formula, space group, functional, result
Li2ZnMnF6, R-3, r2SCAN, ΔH_f -2.89 eV atom⁻¹
zinc-blende GeSi, F4̄3m, r2SCAN+rVV10, "κ_L along the highest-κ direction at room temperature (r2SCAN, BTE) 136.73 W/(m·K)"
Cu₂YP₂, P3̄m1, r2SCAN, volumetric mass density 5.49 g/cm^3; formation energy ΔE_cp relative to the most competing phases -7 meV per atom; cohesive energy per atom 4.58 eV atom⁻¹; total density of states (TDOS) at E_F 0.46 per eV per atom
(101)-oriented Zn₂Au₄Ag₅ surface, P2/m, r2SCAN, vacuum work function 4.60 eV